First-principles data

AlTe (space group P63/mmc) / DD-r²SCANH with spin-orbit coupling / calculated energy gap: 1.66 eV
AgLi4I5 (space group I-4) / HSE06 / calculated energy gap: 4.61 eV